DFT results

monoclinic ZrO2(-111), hydroxylated (4.5 bridging OH per nm²), (dimethylamino)trimethylsilane adsorbed, 1.33 nm² of surface per supercell by r2SCAN+rVV10 (remark: includes a rearrangement of the surface) → change in the cell's dipole moment on adsorption (positive if its positive end points outward) 0.26 e Å, zero-point correction to the adsorption energy 0.08 eV, harmonic entropy of adsorption (250 °C, 1 bar) -209 J/(mol K)
TiN(111) with a full monolayer of O at the next-layer N lattice sites and 1/3 ML H bonded to O, trichloro(cyclopentadienyl)hafnium adsorbed, 0.93 nm² of surface per supercell by r2SCAN+rVV10 → change in the cell's dipole moment on adsorption (positive if its positive end points outward) -0.03 e Å, change in work function on adsorption 0.06 eV, zero-point correction to the adsorption energy 0.02 eV, harmonic entropy of adsorption (250 °C, 1 bar) -190 J/(mol K)
amorphous SiO2 with 4.1 OH per nm², MoOF4 adsorbed, 1.45 nm² cell by r2SCAN+rVV10 (remark: one patch of a glass that a learned potential made; the slab has a lower form) → change in the cell's dipole moment on adsorption (positive if its positive end points outward) -0.25 e Å, zero-point correction to the adsorption energy 0.04 eV, harmonic entropy of adsorption (250 °C, 1 bar) -179 J/(mol K)
amorphous Ta2O5 with 4.7 OH per 100 Å² of surface, H2O adsorbed on a full inhibitor layer of butylphosphonic acid (bound by BuPO3H2 + OH* → PC4H10O3* + H2O; 4.7 per nm²), 1.27 nm² of surface per supercell by r2SCAN+rVV10 (remark: one patch of a glass that a learned potential made; the reference surface relaxed to a lower form; the slab has a lower form) → change in the cell's dipole moment on adsorption (positive if its positive end points outward) -0.17 e Å, zero-point correction to the adsorption energy 0.09 eV, harmonic entropy of adsorption (250 °C, 1 bar) -141 J/(mol K)
clean Ru(0001) surface, H2O adsorbed on a full inhibitor layer of bis(dimethylamino)dimethylsilane (bound by SiMe2(NMe2)2 → SiC6H17N2* + ½ H2; 1.9 per nm²), 1.57 nm² of surface per supercell by r2SCAN+rVV10 (remark: the reference surface relaxed to a lower form) → change in the cell's dipole moment on adsorption (positive if its positive end points outward) -0.13 e Å, change in work function on adsorption 0.15 eV, zero-point correction to the adsorption energy 0.05 eV, harmonic entropy of adsorption (250 °C, 1 bar) -123 J/(mol K)
clean a-HfO2 surface, butanethiol adsorbed, 1.19 nm² of surface per supercell by r2SCAN+rVV10 (remark: one patch of a glass that a learned potential made) → change in the cell's dipole moment on adsorption (positive if its positive end points outward) 0.39 e Å, zero-point correction to the adsorption energy 0.04 eV, harmonic entropy of adsorption (250 °C, 1 bar) -194 J/(mol K)
amorphous Si3N4 with surface densities of 4.3 NH2 and 4.3 NH per nm², tricarbonyl(1,3-cyclohexadiene)ruthenium adsorbed, 1.16 nm² of surface per supercell by r2SCAN+rVV10 (remark: one patch of a glass that a learned potential made; the slab has a lower form) → change in the cell's dipole moment on adsorption (positive if its positive end points outward) -0.38 e Å, zero-point correction to the adsorption energy 0.01 eV, harmonic entropy of adsorption (250 °C, 1 bar) -188 J/(mol K)
clean a-Al2O3 surface, bis(ethylcyclopentadienyl)ruthenium adsorbed, 1.11 nm² of surface per supercell by r2SCAN+rVV10 (remark: includes a rearrangement of the surface; one patch of a glass that a learned potential made) → change in the cell's dipole moment on adsorption (positive if its positive end points outward) 1.30 e Å, zero-point correction to the adsorption energy 0.05 eV, harmonic entropy of adsorption (250 °C, 1 bar) -201 J/(mol K)
model native oxide of W: a-WO3, 4.1 OH nm⁻², tris(acetylacetonato)ruthenium adsorbed, 1.46 nm² of surface per supercell by r2SCAN+rVV10 (remark: one patch of a glass that a learned potential made) → change in the cell's dipole moment on adsorption (positive if its positive end points outward) 0.89 e Å, zero-point correction to the adsorption energy 0.03 eV, harmonic entropy of adsorption (250 °C, 1 bar) -230 J/(mol K)
Cu2O(100) with bridging OH at an areal density of 5.6/nm², standing in for copper's native oxide, tricarbonyl(1,3-cyclohexadiene)ruthenium adsorbed, 1.43 nm² of surface per supercell by r2SCAN+rVV10 → change in the cell's dipole moment on adsorption (positive if its positive end points outward) 0.24 e Å, zero-point correction to the adsorption energy 0.01 eV, harmonic entropy of adsorption (250 °C, 1 bar) -187 J/(mol K)
bare W(110), trimethylaluminium adsorbed, 1.13 nm² cell by r2SCAN+rVV10 → change in the cell's dipole moment on adsorption (positive if its positive end points outward) 0.50 e Å, change in work function on adsorption -0.80 eV, zero-point correction to the adsorption energy 0.00 eV, harmonic entropy of adsorption (250 °C, 1 bar) -222 J/(mol K)
clean Ir(111) surface, MoOCl4 adsorbed, 1.02 nm² of surface per supercell by r2SCAN+rVV10 (remark: a lower, reacted state exists; the adsorbed molecule has a nearly broken bond) → change in the cell's dipole moment on adsorption (positive if its positive end points outward) -0.13 e Å, change in work function on adsorption 0.22 eV, zero-point correction to the adsorption energy 0.02 eV, harmonic entropy of adsorption (250 °C, 1 bar) -193 J/(mol K)
OH-terminated a-MoO3 (4.1 OH/nm²) as a model for molybdenum native oxide, dichlorobis(cyclopentadienyl)hafnium adsorbed, 1.46 nm² of surface per supercell by r2SCAN+rVV10 (remark: one patch of a glass that a learned potential made) → change in the cell's dipole moment on adsorption (positive if its positive end points outward) 0.33 e Å, zero-point correction to the adsorption energy 0.02 eV, harmonic entropy of adsorption (250 °C, 1 bar) -201 J/(mol K)
(110)-oriented Mo with a (2×1) superstructure of O in threefold hollows (one O per two surface Mo atoms), RuO4 adsorbed, 1.12 nm² of surface per supercell by r2SCAN+rVV10 (remark: includes a rearrangement of the surface; the adsorbed molecule has a nearly broken bond) → change in the cell's dipole moment on adsorption (positive if its positive end points outward) -0.16 e Å, change in work function on adsorption 0.25 eV, zero-point correction to the adsorption energy 0.01 eV, harmonic entropy of adsorption (250 °C, 1 bar) -184 J/(mol K)
bare Si(100), with buckled dimers (p(2×2)), Si2H6 adsorbed, 1.18 nm² cell by r2SCAN+rVV10 → change in the cell's dipole moment on adsorption (positive if its positive end points outward) 0.34 e Å, zero-point correction to the adsorption energy 0.02 eV, harmonic entropy of adsorption (250 °C, 1 bar) -144 J/(mol K)
clean Cu(111) surface, H2O adsorbed on a full inhibitor layer of ethanol (bound by EtOH → C2H5O* + ½ H2; 4.7 per nm²), 1.48 nm² of surface per supercell by r2SCAN+rVV10 (remark: includes a rearrangement of the surface) → change in the cell's dipole moment on adsorption (positive if its positive end points outward) -0.13 e Å, change in work function on adsorption 0.16 eV, zero-point correction to the adsorption energy 0.10 eV, harmonic entropy of adsorption (250 °C, 1 bar) -161 J/(mol K)